a free-standing (111) film of 5 cation layers cut from monoclinic (P21/c) ZrO2, with 1 × (O replaced by 2 Cl) on each face per 49 Å² cell
functional: r²SCAN+rVV10
remark: not checked against measurements
mean metal–ligand bond distance ⟨d⟩ in metal layer 1 numbered from the termination with the higher vacuum level: 2.158 Å
mean metal–ligand bond distance ⟨d⟩ in metal layer 2 numbered from the termination with the higher vacuum level: 2.138 Å
mean metal–ligand bond distance ⟨d⟩ in metal layer 3 numbered from the termination with the higher vacuum level: 2.142 Å
mean metal–ligand bond distance ⟨d⟩ in metal layer 4 numbered from the termination with the higher vacuum level: 2.146 Å
mean metal–ligand bond distance ⟨d⟩ in metal layer 5 numbered from the termination with the higher vacuum level: 2.173 Å

freestanding (010)-oriented Hf0.5Zr0.5O2 thin film 6 cation layers thick, cut from the ferroelectric orthorhombic Pca2_1 phase, polar axis: c, ordering: alternate Hf/Zr planes, surface substitution: O → 2 F, count on each face: 2 per 27 Å² cell
functional: r²SCAN+rVV10
remark: not checked against measurements; it may have no barrier to the lower form; only metastable
mean metal–ligand bond distance ⟨d⟩ in metal layer 1 numbered from the surface and averaged over the two faces: 2.102 Å
mean metal–ligand bond distance ⟨d⟩ in metal layer 2 numbered from the surface and averaged over the two faces: 2.135 Å
mean metal–ligand bond distance ⟨d⟩ in metal layer 3 numbered from the surface and averaged over the two faces: 2.132 Å

a free-standing (-111) film of 5 cation layers cut from monoclinic (P21/c) HfO2, with 3 NH3 taken up on each face per 44 Å² cell
functional: r²SCAN+rVV10
remark: not checked against measurements
mean metal–ligand bond distance ⟨d⟩ in metal layer 1 numbered from the surface and averaged over the two faces: 2.139 Å
mean metal–ligand bond distance ⟨d⟩ in metal layer 2 numbered from the surface and averaged over the two faces: 2.124 Å
mean metal–ligand bond distance ⟨d⟩ in metal layer 3 numbered from the surface and averaged over the two faces: 2.124 Å